{"compound": "FeRhSi2", "space_group": "#123", "system": "keeping the FeCoSi2 lattice", "method": "r2SCAN+SOC", "near-Fermi-level density of states (DOS, window half-width ≈ 0.2 eV) [states/eV per atom]": 0.340, "highest spin magnetic moment among all atomic sites [Bohr magnetons]": 1.038, "magnitude of the largest atomic orbital magnetic moment [Bohr magnetons]": 0.007}
{"compound": "Ba5SrSe2Te4", "space_group": "C2/m", "method": "HSE", "remark": "doubtful: it includes the strain energy of another functional's geometry", "energy of mixing ΔE_mix (reference states: Sr3SeTe2 and Ba3SeTe2, both in space group Immm) [meV per atom]": 6.869}
{"compound": "LiIn2AsS2", "space_group": "I-4m2", "method": "GGA-PBEsol", "formation energy per atom [eV atom⁻¹]": -0.67}
{"compound": "V3Ag", "space_group": "Cmmm", "method": "DFT-LDA", "minimum optical phonon frequency ω_min at the Γ point (imaginary modes negative) [cm-1]": 36.92}